First-principles data

r2SCAN on HSE06 geometries gives Ti on Hf's site next to interstitial H in monoclinic HfO2 in P21/c (charge 0, spin 1/2, about C1 symmetry, nucleus: Ti with 7 O at 2.08 to 2.20 Å and 1 H at 2.20 Å, part of the defect and with the most spin) (remark: not checked against measurements) a ⁴⁷Ti QCC of 46.9 MHz.

r2SCAN on HSE06 geometries predicts that Ti-site Cu in anatase (titania) (charge -1, spin 1, about D2d symmetry, nucleus: Ti with 6 O at 1.87 to 1.98 Å, 3.74 Å from the atom with the most spin, mean of 4 alike) (remark: not checked against measurements) has a ⁴⁷Ti QCC of -9.21 MHz.